Simulation summary

Calculations on delta-Al₃Ni₂ with DFT (PBEsol) yield a lattice constant a of 3.993 Å and a c lattice constant of 4.883 Å. In the lab, Al3Ni2 (P-3m1) shows a = 4.036, c = 4.901 Å (hexagonal).
With DFT (r2SCAN), we obtain for Cr on the Ti site in orthorhombic HfNTi₂ [Cmmm, no. 65] (site fraction 1/18) a lattice constant a of 4.589 Å, a b of 8.417 Å, a c lattice constant of 3.034 Å, a mean distance between the dopant and its 2 nearest neighbours of 1.961 Å and a lattice volume change on a per-atom basis of -1.137 %.
Calculations on Bi on the Pb site (site 2 of 5) in monoclinic Pb₅Se₂Sn₂Te₅ [Cm, no. 8] (site fraction 1/15) with DFT (r2SCAN) yield a lattice constant a of 7.800 Å, a b of 4.497 Å, a c lattice constant of 26.10 Å, a mean distance between the dopant and its 6 nearest neighbours of 3.192 Å and a lattice volume change on a per-atom basis of -0.118 %.
With DFT (r2SCAN), we obtain for Pt on the Al site (site 2 of 2) in monoclinic Al₂CaO₄ [P2₁/m, no. 11] (12.5% Pt-doped) a lattice constant a of 5.599 Å, a b of 3.908 Å, a c lattice constant of 7.048 Å, a mean distance between the dopant and its 6 nearest neighbours of 2.073 Å and a lattice volume change on a per-atom basis of 4.588 %.
With DFT (r2SCAN), we obtain for rhombohedral O₆Sc₂Zn₃ [R3m, no. 160] a lattice constant a of 3.328 Å and a c lattice constant of 41.72 Å.
Calculations on C substituting for Si in Zn2SiO4 [I-42d] (1 in 8) with hybrid DFT (HSE06) yield a lattice constant a of 7.006 Å, a c lattice constant of 6.389 Å, a mean distance between the dopant and its 4 nearest neighbours of 1.404 Å and a lattice volume change on a per-atom basis of -1.946 %.
Calculations on Ag on the Rh site in cubic IrMgRhTi [F4̄3m, no. 216] (site fraction 1/8) with DFT (r2SCAN) yield a lattice constant a of 6.171 Å, a mean distance between the dopant and its 8 nearest neighbours of 2.708 Å and a lattice volume change on a per-atom basis of 1.093 %.
Calculations on Pt on the Mn site (4-fold site) in cubic Mn₇O₁₂Y [Im3̄, no. 204] (site fraction 1/14) with DFT (PBEsol) (remark: not the ground state) yield a lattice constant a of 7.343 Å, a mean distance between the dopant and its 4 nearest neighbours of 1.994 Å and a lattice volume change on a per-atom basis of 0.985 %.
With DFT (r2SCAN), we obtain for monoclinic As₃GaIn₃Sb [Pm, no. 6] a lattice constant a of 7.504 Å, a b of 4.309 Å and a c lattice constant of 7.520 Å.
With DFT (r2SCAN), we obtain for tetragonal Ge₃Mg₄Sr [P4/mmm, no. 123] a lattice constant a of 4.538 Å, a c lattice constant of 8.776 Å, a mass per unit volume of 3.700 g cm⁻³, a mean nearest-neighbor separation of 2.781 Å and a mean nearest-neighbour (NN) distance of strontium for a coordination number of 16 of 3.526 Å.
Calculations on Mn substituting for Cr (site 1 of 2) in Cr3C2 [Cmcm] (1 in 18) with DFT (r2SCAN) yield a lattice constant a of 2.805 Å, a b of 9.169 Å, a c lattice constant of 6.833 Å, a mean distance between the dopant and its 4 nearest neighbours of 1.911 Å and a lattice volume change on a per-atom basis of -0.296 %.
Calculations on Sr5Ga9 [C2/m] with DFT (r2SCAN) yield a lattice constant a of 10.01 Å, a b of 5.781 Å and a c lattice constant of 12.01 Å.
With DFT (r2SCAN), we obtain for Sn on the Ga site (site 3 of 4) in monoclinic Al₅CdGa₅O₁₆ [Cm, no. 8] (site fraction 1/5) a lattice constant a of 10.31 Å, a b of 5.907 Å, a c lattice constant of 9.982 Å, a mean distance between the dopant and its 6 nearest neighbours of 2.093 Å and a lattice volume change on a per-atom basis of 4.339 %.
Calculations on Mo on the Nb site in trigonal CInNbV [P3̄m1, no. 164] (site fraction 1/8) with DFT (r2SCAN) yield a lattice constant a of 3.115 Å, a c lattice constant of 13.84 Å, a mean distance between the dopant and its 3 nearest neighbours of 2.143 Å and a lattice volume change on a per-atom basis of -0.521 %.
With DFT (r2SCAN), we obtain for Sc substituting for Nb (5-fold site) in Ba2Nb5O9 [P4/mmm] (1 in 10) a lattice constant a of 4.176 Å, a c lattice constant of 12.33 Å, a mean distance between the dopant and its 5 nearest neighbours of 2.087 Å and a lattice volume change on a per-atom basis of 0.542 %.
Calculations on hexagonal Au₃CaZn₃ [P6₃/m, no. 176] with DFT (r2SCAN) yield a lattice constant a of 8.436 Å, a c lattice constant of 4.149 Å, a mass per unit volume of 10.74 g cm⁻³, a mean nearest-neighbor separation of 2.655 Å and a minimum interatomic distance of 2.614 Å.